Calculated properties

Formula & Symmetry & Case & Theory & Remark & Specific surface energy [J m⁻²] \\
\hline
(100)-oriented BaGa surface & I4/mmm & 14.6 Å film & r²SCAN & - & 0.68 \\
(100)-oriented Fe$_5$Ga surface & Cmmm & 3.9 Å film & MACE-MPA-0 (machine-learned potential) & - & 2.04 \\
(010)-oriented Cd$_2$HgSeTe$_2$ surface & Cm & 4.5 Å film & PBEsol & - & 0.21 \\
(010)-oriented ordered InAs$_{0.4}$Sb$_{0.6}$ surface & Cm & 4.5 Å film & LDA & doubtful: it includes the strain energy of another functional's geometry & 0.46 \\
CoCuO3 & R-3 & (11-20) surface, 9.7 Å film & HSE06 & doubtful: it includes the strain energy of another functional's geometry & -0.44 \\
(100)-oriented Cs$_2$CaClI$_3$ surface & Immm & 10.7 Å film & HSE06 & - & 0.15 \\
(110)-oriented Mo$_3$Cr surface & P4/mmm & 8.7 Å film & HISS & doubtful: it includes the strain energy of another functional's geometry & 3.56 \\
Mg2ZrRh & I4/mmm & (100) surface, 4.3 Å film & PBEsol & - & 1.28 \\